Computed values

Calculations on the aqueous cleavage of the Si-O bond of Si(OH)3-OAs(OH)2 (a cluster model of arsenic-doped oxide) by water (3 further explicit waters, in pure water, associative path) with ωB97M-V/C-PCM//B3LYP-D4 (remark: this method missed its lab check; the change with temperature is unreliable) yield a log10 of the Eyring rate per bond in s⁻¹ (80 °C, in pure water) of -1.4 and a log10 of the Eyring rate per bond in s⁻¹ (160 °C, in pure water) of -0.5.
Calculations on an F atom (bonded to Si of the surface; one of 2 alike) of reacted ClF3 (split into ClF (with no bond to the surface) and 2 × F (on Si)) on Si(111), with one H on each top Si atom (coverage 0.87 per nm²) with r2SCAN+rVV10 (remark: other products may be lower) yield a bond length F-Si (to the surface) of 1.61 Å and a height above the adsorbate-free surface's top heavy atom of 1.6 Å.
Calculations on an isolated pair of neutral Ni and Se atoms (lowest electronic state found, head-on collision, by centre-of-mass energy) with scalar-relativistic CCSD(T) (remark: not checked against measurements; less sure, as one determinant describes the pair poorly) yield a distance of closest approach (at 1 eV) of 1.630 Å.
With r²SCAN, we obtain for the tungsten interstitial in monoclinic ZrO2 (No. 14) a Bader charge of the W atom (defect charge +6) of 2.98 e, a Bader charge of the W atom (defect charge +5) of 2.69 e, a Bader charge of the W atom (defect charge +4) of 2.36 e, a Bader charge of the W atom (defect charge +3) of 2.05 e, a Bader charge of the W atom (defect charge +2) of 1.71 e and a Bader charge of the W atom (defect charge +1) of 1.34 e.
Calculations on the H + S system (two neutral atoms in free space) (energies in the center-of-mass system, classical scattering by the repulsive branch of the lowest state identified) with scalar-relativistic LDA (remark: not checked against measurements) yield a momentum-transfer cross section (at 100 eV) of 0.732 Å², a momentum-transfer cross section (at 300 eV) of 0.284 Å², a momentum-transfer cross section (at 1000 eV) of 0.0785 Å² and a momentum-transfer cross section (at 3000 eV) of 0.0201 Å².
Calculations on the iridium interstitial in beta-Si3N4 (No. 176) (overall spin moment 1 μB when the defect charge is 0, 0 μB when it is -1) with r²SCAN (remark: such values missed their lab check) yield a relaxation energy (charge 0, from the geometry of charge -1) of 1.43 eV, a Huang Rhys factor (charge 0, from the geometry of charge -1) of 66, an effective phonon energy (charge 0, along the 0/-1 configuration coordinate) of 19 meV, a relaxation energy (charge -1, from the geometry of charge 0) of 1.38 eV, a Huang Rhys factor (charge -1, from the geometry of charge 0) of 55 and an effective phonon energy (charge -1, along the 0/-1 configuration coordinate) of 22 meV.
With r²SCAN, we obtain for a Ga atom (bonded to 5 O at 1.84 to 2.27 Å) in amorphous indium gallium oxide with an atomic In:Ga ratio of 1:2 (non-defective cell, melt-quench realization 1) (remark: such values missed their lab check; a learned potential made the glass) a quadrupole coupling C_Q of ⁷¹Ga of 15.8 MHz and a field-gradient asymmetry η of 0.61.
With B3LYP-D4/C-PCM, we obtain for the second transition state in the aqueous cleavage of the Y-O bond of Y(OH)2(H2O)-OSi(OH)3 (a cluster model of a silicate of Y) by F⁻ (3 further explicit waters, etchant at 1 mol/L, a path on which the metal first binds the new group; at this point: 2 H transfers) a Y-O distance (bond to the leaving group) of 2.482 Å and a magnitude of the imaginary frequency of 775 cm-1.
With r²SCAN, we obtain for a fluorine-for-germanium substitution in zinc-blende GeSi (No. 216) a unpaired electrons (charge +1) of 0.0, a unpaired electrons (charge 0) of 1, a unpaired electrons (charge -1) of 0.0 and a local moment on the F atom (charge 0, in its PAW sphere) of 0.03 μB.
With LAK on r2SCAN geometries, we obtain for SiGe (space group F-43m) doped with 7.3×10²⁰ cm⁻³ Bi occupying 3.12% of the Ge sublattice (ordered alloy supercell, periodic charge-neutral doping, pristine r2SCAN lattice constants, SOC not included) (remark: the same calculation in HSE06 missed its lab check) a calculated change in the band gap (undoped host with as many electrons in jellium) of -0.003 eV, an optical effective mass (undoped host with as many electrons in jellium) of 0.376 m_e and a unscreened plasma energy (undoped host with as many electrons in jellium) of 1.64 eV.
With r²SCAN, we obtain for the hydrogen interstitial neighboring a silicon-for-gallium substitution in CuAu-I ordered GaInAs2 (ordered phase of the alloy, minimum-energy defect configuration at each q) (remark: not checked against measurements) a relaxation volume (charge 0) of -0.4 Å³, a slope of the formation energy with tensile biaxial strain in the (001) plane (charge 0) of -3 meV/%, a slope of the formation energy with tensile strain under uniaxial stress along [100] of the tetragonal cell (charge 0, minimum over orientations) of -3 meV/% and a slope of the formation energy with tensile strain under uniaxial stress along [100] of the tetragonal cell (charge 0, maximum over orientations) of 0 meV/%.
Calculations on SnCl4/α-Al2O3(0001) (clean surface) (0.73 intact molecules per nm²) with rev-vdW-DF2//r2SCAN+rVV10 (remark: not checked against measurements; partly dissociated, with a bond stretched by over 18%; at best metastable, as a reacted form is lower in r2SCAN+rVV10) yield an adsorption energy (negative if bound) of -2.30 eV.
Calculations on a Ga atom (neighbours O at 1.81, 1.85 and 1.87 Å; nearest metal Ga at 3.10 Å; 1.8 Å from the defect) with the most spin in its sphere at an O vacancy (charge +1; the missing O was bonded to 1 In, 1 Ga and 2 Zn; nearest metals Ga at 1.8 Å, Zn at 2.1 Å, Zn at 2.1 Å, In at 2.7 Å and In at 3.2 Å) in InGaZnO4 (amorphous) with LAK on r2SCAN geometries (remark: not checked against measurements; a learned potential made the glass; the isotropic part lacks core polarization; this form is never the stable one in HSE06) yield an isotropic ⁶⁹Ga hyperfine coupling of 1226 MHz, a principal ⁶⁹Ga hyperfine value (smallest in size) of 1167 MHz, a principal ⁶⁹Ga hyperfine value (middle in size) of 1169 MHz and a principal ⁶⁹Ga hyperfine value (largest in size) of 1342 MHz.
Calculations on an H atom (neighbours Zn at 1.69 Å (which has 4 O), Zn at 1.80 Å (4 O); nearest O at 2.32 and 2.52 Å) at interstitial H (charge 0; as H on metal; nearest metals Zn at 1.7 Å, Zn at 1.8 Å, Zn at 2.9 Å, In at 3.1 Å and Zn at 3.2 Å) in amorphous indium zinc oxide with an atomic In:Zn ratio of 1:2 with r²SCAN (remark: a learned potential made the glass; this form is never the stable one in HSE06) yield a net s spin on the atom (in its PAW sphere) of 0.131 electrons.
With r²SCAN, we obtain for regular Zn–O bond near the interface between amorphous InGaZn4O7 and amorphous Al2O3 on top of it (0.2 Å into the amorphous Al2O3 from interface 1, total charge 0, reaction: Zn-O + H2O → Zn-OH + H-O) (remark: one path at one site in one model; not checked against measurements) an energy of the initial state relative to the neutral site alone and H2O in the gas of 0.39 eV, an energy of the transition state relative to the neutral site alone and H2O in the gas of 1.78 eV and an energy of the final state relative to the neutral site alone and H2O in the gas of 0.50 eV.
Calculations on Li adatom on free-standing 1H-MoSe2 monolayer with a MoSe_3 vacancy cut from the upper face, one Mo removed with three of its Se neighbours with rev-vdW-DF2 on r2SCAN+rVV10 geometries (remark: not checked against measurements; leaving the opening costs more) yield a barrier to pass through the sheet from where it lands (from above) of 0.25 eV and a barrier to pass through the sheet from where it lands (from below) of 0.14 eV.
With r2SCAN+rVV10//rev-vdW-DF2, we obtain for Ru(chd)(CO)3 adsorbed on Ru(0001) precovered with 5.0 O per nm² (1.59 nm² cell, chd: 1,3-cyclohexadiene) (remark: the same calculation in rev-vdW-DF2 missed its lab check on clean surfaces) an adsorption energy (negative if bound) of -3.63 eV and a change in adsorption energy from the clean surface (positive if weaker) of 0.76 eV.
Calculations on H3O⁺-mediated Si–O bond hydrolysis in Si(OH)3–OSiF3 (SiO2 cluster model) in aqueous solution (explicit solvation by 3 further H2O, 1 mol dm⁻³ etchant, by an associative mechanism) with LC-ωPBE-D3(BJ)/SMD//B3LYP-D4 (remark: this method missed its lab check; probably too high, as the hydronium must stay beside the bond) yield a Gibbs energy of the reactant complex relative to the separated reactants (25 °C) of 32.0 kJ/mol, a Gibbs energy of the first transition state relative to the separated reactants (Si-O forms, 25 °C) of 69.3 kJ/mol, a Gibbs energy of the intermediate relative to the separated reactants (adduct, 25 °C) of 66.5 kJ/mol, a Gibbs energy of the second transition state relative to the separated reactants (Si-O breaks and H transfer, 25 °C) of 79.7 kJ/mol and a Gibbs energy of the product complex relative to the separated reactants (25 °C) of 51.1 kJ/mol.
With binary-encounter-Bethe (BEB) theory on Hartree-Fock orbitals with an ωB97M-V threshold, we obtain for gaseous TiH4 (name: titanium tetrahydride) (remark: not checked against measurements; Hartree-Fock's electronic state may differ from DFT's) a peak total electron-impact ionization cross section of 5.97 Å² and an electron energy at the peak of the ionization cross section of 64 eV.
With ωB97M-V/SMD//B3LYP-D4, we obtain for the reaction of Hf(OH)3(OAl(OH)2(H2O)) with H2O2 in water to yield Hf(OH)3(OOH) and Al(OH)3(H2O) (in pure water, 1 M undissociated molecules, continuum solvation only) (remark: checked against only a few measurements) a Gibbs energy of reaction at 25 °C of 10.3 kJ/mol and an electronic energy of reaction of 26.8 kJ/mol.
Calculations on the aqueous equilibrium [Ga(H2O)6]³⁺ + Cl⁻ ⇌ [GaCl(H2O)5]²⁺ + H2O with ωB97M-V/SMD//B3LYP-D4 with 12 explicit outer waters plus a DLPNO-CCSD(T) correction found without them (remark: the same calculation in ωB97M-V/SMD missed its lab check; the method's mean absolute error on like measurements is 2.3 log units) yield a log10 of the binding constant at 25 °C of -1.7.
With PBEsol (partly with r2SCAN force constants) + T-matrix and Boltzmann transport, we obtain for an antimony-for-gallium substitution in beta-Ga2O3 (No. 12) (octahedral Ga site, +2 charge state, free-carrier scattering neglected, defect concentration 1×10²⁰ cm⁻³, directionally averaged) (remark: the same calculation in r2SCAN missed its lab check on dopants that give free carriers) a lattice thermal conductivity at 300 K (with only the defect's mass change) of 16.2 W/(m K).
With HSE, we obtain for a missing indium atom in zinc-blende InP (No. 216) (charge 0, spin 1/2, about Cs symmetry, nucleus: P with 4 In at 2.55 to 2.59 Å, 2.59 Å from the atom with the most spin) (remark: a lower, rearranged state exists; the state is in doubt; the isotropic part lacks core polarization) an isotropic ³¹P hyperfine coupling a of 156 MHz and an axial ³¹P hyperfine coupling b (A∥ = a + 2b) of 17.7 MHz.
Calculations on the gas-phase dissociative electron attachment e⁻ + InMe3(py) → InMe3⁻ + pyridine (py: pyridine) with B2GP-PLYP-D3(BJ)//ωB97X-D3(BJ) (remark: not checked against measurements) yield a thermochemical threshold energy at 0 K of 0.58 eV.
Calculations on the first transition state in the aqueous cleavage of the Al-O bond of Al(OH)2(H2O)-OSi(OH)3 (a cluster model of a silicate of Al) by HBr (3 further explicit waters, etchant at 1 mol/L, its parts already together, a path on which the metal first binds the new group; at this point: Al-Br forms and 3 H transfers) with ωB97M-V/SMD//B3LYP-D4 yield a Al-O Wiberg bond order (bond to the leaving group) of 0.39, an intrinsic atomic orbital charge on the central Al of 1.39 e, an intrinsic atomic orbital charge on the leaving O of -0.95 e and a Al-Br Wiberg bond order (forming bond) of 0.49.
With HSE06 (partly with r2SCAN force constants) + T-matrix and Boltzmann transport, we obtain for an arsenic-for-carbon substitution in 4H-SiC (No. 186) (4H phase, 1×10²⁰ cm⁻³ defects on C h sites, charge state +1, without free-carrier scattering, orientationally averaged) (remark: the same calculation in r2SCAN missed its lab check on dopants that give free carriers; the defect's scattering is probably a little low) a lattice thermal conductivity at 300 K (with only the defect's force-constant change) of 349 W/(m K).
With RPBE-D3//r2SCAN+rVV10, we obtain for hexafluorobutadiene adsorbed on bare rutile TiO2(110) (0.87 intact molecules per nm²) (remark: not checked against measurements; the gap nearly closes, so it's sensitive to the cell and method; depends on the slab's thickness) an adsorption energy (negative if bound) of -0.65 eV.
With r2SCAN+rVV10, we obtain for B(OiPr)3 adsorbed on bare Cu(111) (0.67 intact molecules per nm²) a shortest bond from adsorbate H to surface Cu of 2.29 Å and a largest change in C-H bond length on adsorption of 0.010 Å.
With PBE0-D3(BJ)//ωB97X-D3(BJ), we obtain for the gas-phase dissociative electron attachment e⁻ + CFClI2 → CClI2 + F⁻ (remark: not checked against measurements) a thermochemical threshold energy at 0 K of 0.94 eV.
Calculations on a missing indium atom neighboring a gallium-for-indium substitution in c-In2O3 (charge 0, spin 1/2, on the In site with 6 O at a mean 2.19 Å and the In site with 6 O at a mean 2.19 Å, about C1 symmetry, nucleus: In with 6 O at 2.10 to 2.47 Å, 3.33 Å from the atom with the most spin) with HSE (remark: the isotropic part lacks core polarization) yield an isotropic ¹¹⁵In hyperfine coupling a of -30.5 MHz and an axial ¹¹⁵In hyperfine coupling b (A∥ = a + 2b) of 0.69 MHz.
Calculations on Ti at the Σ3 (111)[1-10] symmetric tilt grain boundary in fcc Rh (substituting for Rh 2.2 Å from the boundary plane, one solute atom per 0.75 nm²) with r²SCAN (remark: this method missed its lab check) yield a segregation energy from a substitutional site in bulk Rh (negative if bound) of -0.10 eV.
Calculations on splitting of chemisorbed AlBr2 into adsorbed AlBr and a bromine adatom on Al-terminated Al3Ti(110) with rev-vdW-DF2 yield a Al-Br distance in the transition state (breaking bond) of 3.17 Å, a magnitude of the transition state's imaginary frequency (rigid slab) of 50 cm-1, a net Bader charge on the adsorbate in the transition state of -0.92 e and a zero-point correction to the forward barrier of -0.01 eV.